According to r2SCAN+rVV10, hexagonal MoS2(0001) covered by hexagonal Ti(10-11) has a shortest interatomic distance across the interface of 2.34 Å and an interface dipole potential step ΔV of -0.81 eV. At the r2SCAN+rVV10 level, tetragonal CuBSe2(101) covered by cubic Fe4N(100) shows a shortest interatomic distance across the interface of 2.42 Å and an interface dipole potential step ΔV of -0.22 eV. At the r2SCAN+rVV10 level, tetragonal ZrO2(100) covered by CsCl-type PrCd(100) shows a shortest interatomic distance across the interface of 2.44 Å and an interface dipole potential step ΔV of 0.71 eV. At the r2SCAN+rVV10 level, cubic Cu3TaSe4(110) covered by hexagonal Pt2B(0001) shows a shortest interatomic distance across the interface of 2.51 Å and an interface dipole potential step ΔV of 1.21 eV. At the r2SCAN+rVV10 level, Pa-3 PdSb2(110) on I-42d AgInS2(101) shows a shortest interatomic distance across the interface of 2.37 Å and an interface dipole potential step ΔV of -0.80 eV. According to r2SCAN+rVV10, cubic K2SnCl6(111) covered by cubic PtSn2(111) has a shortest interatomic distance across the interface of 3.30 Å and an interface dipole potential step ΔV of -0.04 eV. According to r2SCAN+rVV10, C2/m Ni3Sn4(100) on I4/mmm CaO2(001) has a shortest interatomic distance across the interface of 1.82 Å and an interface dipole potential step ΔV of -0.10 eV. At the r2SCAN+rVV10 level, cubic GaN(100) covered by orthorhombic Nb5B6(010) shows a shortest interatomic distance across the interface of 2.09 Å and an interface dipole potential step ΔV of -3.11 eV. At the r2SCAN+rVV10 level, antifluorite Na2O(110) covered by CsCl-type ThTe(110) shows a shortest interatomic distance across the interface of 2.24 Å and an interface dipole potential step ΔV of 1.59 eV. At the r2SCAN+rVV10 level, monoclinic LaNbO4(010) covered by cubic ScAl3(100) shows a shortest interatomic distance across the interface of 2.05 Å and an interface dipole potential step ΔV of 0.59 eV. At the r2SCAN+rVV10 level, xenotime TbPO4(110) covered by tetragonal YSi2(103) shows a shortest interatomic distance across the interface of 2.26 Å and an interface dipole potential step ΔV of 0.21 eV. According to r2SCAN+rVV10, monoclinic ZrO2(11-1) covered by orthorhombic V3B4(112) has a shortest interatomic distance across the interface of 1.45 Å and an interface dipole potential step ΔV of 0.74 eV. According to r2SCAN+rVV10, orthorhombic antiperovskite Sr3SiO(010) covered by cubic RhSi(100) has a shortest interatomic distance across the interface of 1.70 Å and an interface dipole potential step ΔV of 2.42 eV. At the r2SCAN+rVV10 level, pyrite-type RuSe2(100) covered by cubic LaMg2(100) shows a shortest interatomic distance across the interface of 2.58 Å and an interface dipole potential step ΔV of -1.60 eV. At the r2SCAN+rVV10 level, cubic SrF2(111) covered by monoclinic TaSe3(10-1) shows a shortest interatomic distance across the interface of 3.13 Å and an interface dipole potential step ΔV of -0.13 eV. At the r2SCAN+rVV10 level, ilmenite-type CaSnO3(0001) covered by L10 MnPt(101) shows a shortest interatomic distance across the interface of 2.38 Å and an interface dipole potential step ΔV of 4.25 eV.